Task: estimate the r²SCAN result for Sc₂TiZnO (space group P4/mmm, tetragonal).
Answer: ħω_p (intraband, unscreened) 1.96 eV, smallest eigenvalue of the unscreened plasma frequency tensor 1.90 eV, lowest plasmon excitation energy 8.35 eV, αs (opaque sample) 48 %, VLT (10 nm film) 25 % and hyperbolic bandwidth 0.00 eV